Computed values

- ordered Mg2.5Zn0.5Ag2 (P4/mmm, No. 123), (110)-oriented surface, 9.4 Å thin film: DFT (PBEsol) density of states within about 0.2 eV of the Fermi energy 0.374 states/eV per atom
- Pt5Al (P4/mmm), (110) surface, 3.9 Å film: r2SCAN+SOC density of states within about 0.2 eV of the Fermi energy 1.019 states/eV per atom